First-principles data

formula; symmetry; case; method; maximum displacement of a host atom from its unrelaxed position [Å]
AsGaInN; No. 156; neutral O at an interstitial site (O(i)), 36 atoms per supercell; GGA-PBE; 0.401